Ti3VO8 (P2/m), O-site Cl (site 4 of 4), 1 in 32 by DFT (PBEsol) => substitution energy 2.63 eV
D022 niobium trialuminide (I4/mmm), Al-site W (site 2 of 2), 1 in 27 by DFT (r2SCAN) => substitution energy 2.73 eV
InSb2O4Br (P4/mmm), Br-site Se, 1 in 4 by r2SCAN+D3(BJ)-ATM => substitution energy 2.24 eV
MgCu2 (P63/mmc), Ag substituting for Mg, 1 in 12 by hybrid DFT (HSE06) => substitution energy 0.38 eV
Pb7SnS8 (I4/mmm), Pb-site In (site 1 of 2), 1 in 14 by DFT (LDA) (remark: doubtful: it includes the strain energy of another functional's geometry) => substitution energy 0.31 eV
VPt3S8 (P-3m1), Pt-site Nb (site 1 of 2), 1 in 9 by rVV10 => substitution energy -0.82 eV
Gd3InO6 (R-3), In-site Sn (site 2 of 2), 1 in 4 by DFT (PBEsol) => substitution energy 1.12 eV
Mg2AuGa2 (C2/m), Mg-site Al (9-fold site), 1 in 12 by hybrid DFT (HSE06) (remark: doubtful: it includes the strain energy of another functional's geometry) => substitution energy 0.57 eV
Co3Si (P63/mmc), Co-site Ag, 1 in 18 by SevenNet-l3i5 (machine-learned potential) => substitution energy 1.94 eV
A15 Nb3Si, Nb-site Pt, 1 in 24 by OFR2 (remark: doubtful: it includes the strain energy of another functional's geometry) => substitution energy -1.23 eV
PtCoO2 delafossite, Co-site Si, 1 in 7 by hybrid DFT (HSE06) (remark: doubtful: it includes the strain energy of another functional's geometry) => substitution energy -2.40 eV
BaV2P2 (I4/mmm), vanadium-site Mo, 1 in 10 by DFT (PBEsol) => substitution energy 0.35 eV
RbCrCl3 (C2/c), Sb substituting for Cr (site 2 of 2), 1 in 8 by hybrid DFT (HSE06) (remark: not the ground state) => substitution energy 3.15 eV
B2 BeTi, Ti-site Cu, 1 in 32 by r2SCAN+rVV10 => substitution energy 1.00 eV
IrInO4 (P21/c), O-site N (next to 2 In and 1 Ir), 1 in 16 by DFT (r2SCAN) => substitution energy 3.61 eV
Zr3ZnIn2 (P4/mmm), Ag substituting for In, 1 in 18 by DFT (LDA) (remark: doubtful: it includes the strain energy of another functional's geometry) => substitution energy 0.52 eV
MnCo2CuN (P2/m), Cu-site Ni, 1 in 6 by DFT (r2SCAN) => substitution energy -0.11 eV
ScV4Al8 (I4/mmm), Al-site Zn (10-fold site), 1 in 16 by DFT (LDA) (remark: doubtful: it includes the strain energy of another functional's geometry) => substitution energy 0.67 eV
manganese selenide (P4/nmm), Mn-site In, 1 in 16 by DFT (LDA) (remark: doubtful: it includes the strain energy of another functional's geometry) => substitution energy 1.39 eV
Fr2NaTlCl6 (Fm-3m), Na-site Li, 1 in 4 by PET-MAD-S 1.6+D3(BJ) (machine-learned potential) => substitution energy 0.08 eV
Sr2RhPtN (P4/mmm), N-site O, 1 in 6 by DFT (PBEsol) => substitution energy -2.45 eV
defect pyrochlore potassium niobate, K-site Cs, 1 in 8 by DFT (r2SCAN) => substitution energy 0.47 eV
TiAl3-type Pd3In, In-site Mg, 1 in 8 by r2SCAN+SOC (remark: doubtful: it includes the strain energy of another functional's geometry) => substitution energy 0.15 eV
MgAs2 (I4122), Mg-site Ca, 1 in 8 by DFT (r2SCAN) => substitution energy -0.80 eV
CaF2-type nickel disilicide, Si-site Pt, 1 in 32 by optB88-vdW (remark: doubtful: it includes the strain energy of another functional's geometry) => substitution energy -1.59 eV
CaNiGa6 (P4/mmm), In substituting for Ga (9-fold site), 1 in 24 by hybrid DFT (HSE06) => substitution energy 0.39 eV
Nb14ZnSn (P4/mmm), Ta substituting for Nb (site 1 of 5), 1 in 28 by N12 (remark: doubtful: it includes the strain energy of another functional's geometry) => substitution energy 0.09 eV
Ni4Ag3In3 (P-3m1), In-site Ga (11-fold site), 1 in 9 by hybrid DFT (HSE06) => substitution energy 0.02 eV
RbLiCrO4 (P63), Li-site Zn, 1 in 6 by vdW-DF2 (remark: doubtful: it includes the strain energy of another functional's geometry) => substitution energy 2.45 eV
HfNbO4 (P-421m), F substituting for O (next to 2 Hf and 1 Nb), 1 in 16 by DFT (r2SCAN) => substitution energy 0.57 eV
ScIn3GaN5 (Imm2), In-site Al (site 1 of 3), 1 in 15 by PET-OMat-S (machine-learned potential) => substitution energy -2.75 eV
Mo3Al2C (P4132), Al-site Ni, 1 in 8 by DFT (r2SCAN) => substitution energy -0.66 eV